Within rev-vdW-DF2, 1,5-cyclooctadiene adsorbed on Ir(100) (cod: 1,5-cyclooctadiene) is found to have a shortest C–Ir bond length between adsorbate and surface of 2.14 Å and a d_max(C-C) within the adsorbate of 1.54 Å.